First-principles data

Task: estimate the HSE result for Ca₅MnO₆ (C2/m, #12).
Answer: net moment 0.00 μB/atom